First-principles data

We ran ωB97M(2) with measured sublimation enthalpies and rev-vdW-DF2's formation energy of the solid on the reaction Cu(hfac)(vtms)(g) + [AlI3]2(g) + 2 H2(g) → CuAl(s) + Al(hfac)I2(g) + vtms(g) + 4 HI(g) (hfac: hexafluoroacetylacetonate, vtms: vinyltrimethylsilane, SiC5H12) (remark: the same calculation in ωB97M-V missed its lab check) and found that its ΔH_rxn(298 K) is 2.82 eV.

We ran ωB97M(2) with measured sublimation enthalpies and rev-vdW-DF2's formation energy of the solid on the reaction MoO2Br2(g) + 3/2 Si2Cl6(g) + 13/2 H2(g) → MoSi2(s) + SiBr2(g) + 9 HCl(g) + 2 H2O(g) (remark: the same calculation in ωB97M-V missed its lab check) and found that its ΔH_rxn(298 K) is 5.01 eV.